Calculated properties

According to RPBE on rescaled r²SCAN geometries, Ag (metallic silver) (space group Fm$\bar{3}$m, cubic) (remark: not checked against measurements) has an area-normalized bulk ballistic conductance G$_{bal}$/A along [001] at 300 K of 0.822 ×10¹⁵ S/m².
According to DFT-r2SCAN, Heusler AgAuZn$_{2}$ (r2SCAN-relaxed structure) has a v$_{F}$ (Fermi-surface average) of 15.0 ×10⁵ m/s.
According to HSE06 on r²SCAN+rVV10 geometries, o-HfO$_{2}$ (Pca21) with Ce on 12.5% of cation sites in a clustered arrangement (no applied stress, Hf$_{28}$Ce$_{4}$O$_{64}$ supercell, polarization reversed uniformly by way of the tetragonal phase) has a calculated band-gap energy (at the transition state) of 4.08 eV.
At the vdW-DF2 level, AlCl3/Al(111), clean surface (intact molecule, surface coverage 0.91 nm^-2) (remark: the same calculation in r2SCAN+rVV10 missed its lab check) shows an E$_{ad}$ referenced to 0.5 Al$_{2}$Cl$_{6}$ of -0.49 eV.
According to DD-r²SCAN, the complex formed by a substitutional B impurity at the Si site and a Si monovacancy in 4H-carborundum (hexagonal–hexagonal Si site pair, spin magnetic moment 3 μB at charge -2 and 2 μB at charge -3, in a higher-lying local minimum at charge -3) (remark: the spin is unsure; the pair isn't bound at some charges; such values missed their lab check) has a photon energy of vertical emission on electron capture at charge -2, if radiative of 0.25 eV, a vertical photoionization energy for electron emission from charge state -3 of 0.97 eV, a vertical emission energy for recombination of a valence band hole with the defect in charge state -3 of 2.53 eV and a vertical photoionisation energy for hole release from charge state -2 of 3.25 eV.
At the DFT-HSE06 level, Tc on Si's site in diamond cubic Si (space group Fd-3m) (charge 0, spin 1/2, about D2d symmetry, nucleus: Si with 4 Si at 2.36 Å, 5.93 Å from the atom with the most spin, mean of 4 alike) (remark: the isotropic part lacks core polarization) shows an isotropic ²⁹Si hyperfine parameter A$_{iso}$ of -1.08 MHz and an A$_{dip}$(²⁹Si) (A∥ = A$_{iso}$ + 2A_dip) of -0.32 MHz.
At the RPBE//rev-vdW-DF2 level, the reaction BO* → B* + O* on Al-terminated Al3Ta(110) shows an E$_{TS}$ − E$_{IS}$, with the adsorbed reactant as initial state of 1.57 eV.
According to r²SCAN+rVV10, the reaction Zn(py)2* + 2 F* → Zn vacancy + ZnF2(py)2(g) (py = pyridine) at a top Zn atom (originally bonded to 4 F and 1 O) on fluorinated wurtzite ZnO (10$\bar{1}$0) surface with an F coverage of 11.9 nm⁻² (A = 1.34 nm² per surface cell) (remark: not checked against measurements; the surface is metastable, as it has a lower form) has an E$_{des}$(etch product) of 3.57 eV.
At the r²SCAN+rVV10 level, a wurtzite Al$_{0.75}$Y$_{0.25}$N(0001) capacitor with short-circuited Cu(111) electrodes (single-domain ordered-alloy slab with 8 cation planes, minority cations forming zigzag chains, fcc copper strained to fit the slab, atomically abrupt interfaces) (remark: this method missed its lab check; includes any change in the interface's bonding) shows an n-type SBH difference between polarization states (away from minus toward the electrode) of -0.11 eV, a switching-induced shift of the electron injection barrier, extrapolated to a thick film (P away from minus toward the electrode) of -0.11 eV and a screening length λ$_{eff}$ of -0.004 Å.
At the LAK on r²SCAN geometries level, an In atom (bonded to 5 O; to 6 O without the defect; 2.12 Å from the defect) at an O vacancy (charge 0; the missing O was bonded to 1 In, 1 Ga and 2 Zn; nearest metals Zn at 1.6 Å, Zn at 1.7 Å, In at 2.1 Å, Ga at 2.9 Å and Ga at 3.7 Å) in amorphous InGaZnO_x (In/Ga/Zn molar ratio 1/1/2) (remark: such values missed their lab check, which had only other elements; a learned potential made the glass; includes a lasting rearrangement of the glass) shows a ¹¹⁵In quadrupolar coupling constant C_Q of -327 MHz.
According to optB88-vdW//rev-vdW-DF2, splitting of CCCCC* into CCC* + C2* on the mixed aluminum/cobalt-terminated CoAl(110) surface (remark: the same calculation in rev-vdW-DF2 missed its lab check) has an E$_{TS}$ − E$_{IS}$, with the adsorbed reactant as initial state of 1.44 eV.
According to DLPNO-CCSD(T)/CBS//B3LYP-D4 plus ωB97M-V/SMD solvation, the formation of SiH$_{3}$(NH$_{2}$) and Si(OH)(NH$_{2}$)$_{2}$(OSiH$_{3}$) from Si(NH$_{2}$)$_{2}$(OSiH$_{3}$)(NHSiH$_{3}$) and H$_{2}$O in aqueous solution (1 mol dm⁻³ in pure water, undissociated forms, no explicit solvent) (remark: checked against only a few measurements) has a Gibbs free energy of reaction at 25 °C of -35.8 kJ mol⁻¹.